PaPb3 [Pm-3m], (111)-oriented surface | r²SCAN | WF: 3.79 eV
Ta8W [I4/mmm], (310)-oriented surface | r2SCAN+rVV10 | WF: 4.14 eV
Li2PtIn [F-43m], (110)-oriented surface | PBEsol | WF: 3.94 eV
Y3GeSe2 [Immm], (001) surface | r²SCAN | WF: 2.52 eV
La4CoNi [P2_1/m], (012)-oriented surface, non-spin-polarized | r²SCAN | WF: 2.63 eV
YMoN2 [P-1], (02-1)-oriented surface | r²SCAN | WF: 2.33 eV
Sm2Ga2Te [R-3m], (01-15)-oriented surface | r2SCAN+rVV10 | WF: 3.70 eV
VNi5Cu2 [I4/mmm], (114) surface, no spin | r²SCAN | WF: 5.04 eV
Fe3Al [Fm-3m], (210) surface | r²SCAN | WF: 4.31 eV
MnFeGa2 [I4/mmm], (111)-oriented surface | r²SCAN | WF: 4.31 eV
Y12Pd6Al [Im-3], (111)-oriented surface | r²SCAN | WF: 3.29 eV
Ba2Si3 [Cmcm], (010)-oriented surface | r²SCAN | WF: 1.93 eV
Fe5Al4 [I4/mmm], (110)-oriented surface | r²SCAN | WF: 4.64 eV
CaAgZn [Pnma], (201) surface | r²SCAN | WF: 3.20 eV
Ta7W5 [Cmmm], (041)-oriented surface | r²SCAN | WF: 4.48 eV
Nb3B4 [Immm], (112)-oriented surface | r²SCAN | WF: 4.30 eV [measured: Nb3B4 (Immm): work function = 3.89 eV (298 K)]